Calculated properties

HSE06 + SOC run on Sr2ScAlSe5 (Cmc2_1), holes finished: maximum S²σ/τ at 300 K = 5.0 ×10¹⁰ W/(m K² s), maximum S²σ/τ at 600 K = 11 ×10¹⁰ W/(m K² s), maximum S²σ/τ at 900 K = 17 ×10¹⁰ W/(m K² s)
DFT-r2SCAN run on Ba2Ag2TeSeF2 (P4mm) finished: vibrational Helmholtz free energy at 50 K = 21 meV/atom, vibrational Helmholtz free energy at 100 K = 14 meV/atom, vibrational Helmholtz free energy at 200 K = -14 meV/atom, vibrational Helmholtz free energy at 298 K = -54 meV/atom, vibrational Helmholtz free energy at 600 K = -219 meV/atom, vibrational Helmholtz free energy at 1000 K = -498 meV/atom